First-principles data

## CH4 adsorbed on Si-terminated IrSi(011) (axes b < a < c) precovered with 8.9 CH3 per nm², cell cross-section 1.57 nm^2
rev-vdW-DF2 results
remark: the layer rearranges into a lower form than its reference
net Bader charge of the adsorbate: 0.00 e
change in work function due to adsorption: -0.01 eV
highest-frequency harmonic mode of the adsorbate: 3060 cm^-1